Simulation summary

According to rev-vdW-DF2, CH<sub>3</sub>CH(CH<sub>3</sub>)OH adsorbed on Ru(0001) already carrying 2.9 CH<sub>2</sub>CHCH<sub>2</sub> adsorbates per square nanometre (1.02 nm² surface supercell) has a longest carbon-carbon bond length in the adsorbate of 1.52 Å and a d(C–O) in the adsorbate of 1.45 Å.